First-principles data

| formula | case | functional | remark | effective activation Gibbs energy at 25 °C (maximum rise above the lowest preceding minimum, reactants included) [kJ mol⁻¹] | log10 of the Eyring rate constant per bond (s⁻¹) at 25 °C and 1 M etchant |
|---|---|---|---|---|---|
| aqueous cleavage of the Si-C bond of Si(OH)3-CH=CH2 (a cluster model of a low-k film, as made or after a plasma) by HF | associative attack at 1 molar etchant, with 3 more water molecules included explicitly | ωB97M-V/C-PCM//B3LYP-D4 | this method missed its lab check | 143.1 | -12.3 |
| aqueous cleavage of the In-O bond of In(OH)2(H2O)-OSn(OH)3 (a cluster model of an oxide of In, Ga, Zn or Sn, such as IGZO or ITO) by H2O2 (keeping its O-O bond) | pathway with the entering group first bound to the metal, at 1 M etchant with 3 more explicit waters | PBE0-D3(BJ)/SMD//B3LYP-D4 | this method missed its lab check; the metal has fewer neighbors than in many solids, so may react far more easily than its film; the metal may hold too few waters; ωB97M-V's barriers on metals are below measured ones; forms with a further bridge, which can be much lower, were left out | 34.8 | 6.7 |